DFT results

wurtz-stannite AgCd₂GaS₄ by DFT (r2SCAN) -> r2SCAN electronic dielectric constant 5.71